First-principles data

DFT (LDA) run on Ge6SSeTe4 (space group Cm) (remark: doubtful: it includes the strain energy of another functional's geometry) finished: formation energy from the elements = 0.0 eV atom⁻¹
DFT (r2SCAN) run on 1:2 ordered perovskite Ba₃CoTa₂O₉ finished: formation energy from the elements = -3.1 eV atom⁻¹
hybrid DFT (HSE06) run on SrMnO₃ (space group R-3c), magnetic ordering: ferromagnetic finished: formation energy from the elements = -2.2 eV atom⁻¹
TM run on RbBiS2 (space group R3m) finished: formation energy from the elements = -0.9 eV atom⁻¹
DFT (PBEsol) run on ScPb₂TaO₆ (space group P2₁/c) finished: formation energy from the elements = -2.4 eV atom⁻¹
PET-OMAD-S (machine-learned potential) run on LaAuZn (space group Pnma) (remark: doubtful: it relaxed to a cell whose proportions differ from the given one's by over 8%) finished: formation energy from the elements = -0.7 eV atom⁻¹
PBEsol+D3(BJ) run on C₁₀H₈BF₂N₂ (space group P-1) (remark: doubtful: it includes the strain energy of another functional's geometry) finished: formation energy from the elements = -0.4 eV atom⁻¹
hybrid DFT (HSE06) run on V₅C₃P₂ (space group R-3m) finished: formation energy from the elements = -0.8 eV atom⁻¹
DFT (r2SCAN) run on SrSnSe₂ (space group Pmc2₁) finished: formation energy from the elements = -1.4 eV atom⁻¹
hybrid DFT (HSE06) run on Mo6Ru7 (space group R-3m) finished: formation energy from the elements = 0.2 eV atom⁻¹
MACE-MPA-0 (machine-learned potential) run on Ag₆Co (space group R-3) finished: formation energy from the elements = 0.2 eV atom⁻¹
hybrid DFT (HSE06) run on HfMoS₂Te₂ (space group P-6m2) (remark: doubtful: it includes the strain energy of another functional's geometry) finished: formation energy from the elements = -0.6 eV atom⁻¹
MS0 run on TiSn₂O₆ (space group P-31c) (remark: doubtful: it includes the strain energy of another functional's geometry) finished: formation energy from the elements = -2.2 eV atom⁻¹
DFT (r2SCAN) run on Zn₂NF (space group I4₁/amd) finished: formation energy from the elements = -1.0 eV atom⁻¹
DFT (r2SCAN) run on CoNi (space group Pm-3m) finished: formation energy from the elements = 0.1 eV atom⁻¹
rev-vdW-DF2 run on TiNb₂Si₃Ge₃ (space group C2) (remark: doubtful: it includes the strain energy of another functional's geometry) finished: formation energy from the elements = -0.5 eV atom⁻¹